DFT results

Calculations on the reaction O-H* + MoO2Br2 → O-MoOBr2(OH)* on amorphous MoO3 with 4.1 OH per nm² (a model of molybdenum's native oxide) (1.46 nm² cell, gas at 10 Pa) with transition-state theory on optB88-vdW//r2SCAN+rVV10 (remark: r2SCAN+rVV10 missed its lab check on sticking probabilities; an upper limit; from a constrained structure, not a true saddle; one patch of a glass that a learned potential made; with estimated vibrations) yield a log10 of the surface reaction rate constant relative to the adsorbed state, k in s⁻¹, T = 250 °C of 7.9.
With transition-state theory on rev-vdW-DF2//r2SCAN+rVV10, we obtain for the reaction [C2H5S]* + HfCl4 → Cl* + [C2H5S]HfCl3 at a full inhibitor layer of ethanethiol (bound by EtSH + OH* → C2H5S* + H2O; 3.3 per nm²) on amorphous HfO2 with 6.7 OH per nm² (1.19 nm² cell, gas at 10 Pa) (remark: not checked against measurements; from a constrained structure, not a true saddle; one patch of a glass that a learned potential made; the constraint may raise the top; the products lie above the transition state; with estimated vibrations) a log10 of the surface reaction rate constant relative to the adsorbed state, k in s⁻¹, T = 250 °C of 5.0.
With transition-state theory on optB88-vdW//r2SCAN+rVV10, we obtain for the reaction Hf(NEtMe)4 → Hf(NEtMe)3* + NEtMe* (Hf(NEtMe)4 = tetrakis(ethylmethylamido)hafnium) at a full inhibitor layer of butylphosphonic acid (bound by BuPO3H2 → PC4H10O3* + ½ H2; 5.7 per nm²) on bare Ru(0001) (1.57 nm² cell, gas at 10 Pa) (remark: not checked against measurements; a surface atom is drawn up, over an unknown barrier; from a constrained structure, not a true saddle; the reference layer relaxed to a lower form; the top may be a constrained point on the way into the layer; with estimated vibrations) a log10 of the surface reaction rate constant relative to the adsorbed state, k in s⁻¹, T = 250 °C of -55.7.
With transition-state theory on optB88-vdW//r2SCAN+rVV10, we obtain for the reaction Mo(cht)(CO)3 → Mo(cht)(CO)2* + CO (Mo(cht)(CO)3 = tricarbonyl(cycloheptatriene)molybdenum) at a full inhibitor layer of (dimethylamino)trimethylsilane (bound by SiMe3(NMe2) + H* → SiC3H9* + C2H7N; 2.8 per nm²) on a-SiO$_2$ with an OH site density of 4.1 sites/nm² (1.45 nm² cell, gas at 10 Pa) (remark: not checked against measurements; a spectator ligand has slipped on or left its metal; from a constrained structure, not a true saddle; one patch of a glass that a learned potential made; the slab has a lower form; with estimated vibrations) a log10 of the surface reaction rate constant relative to the adsorbed state, k in s⁻¹, T = 250 °C of -16.0.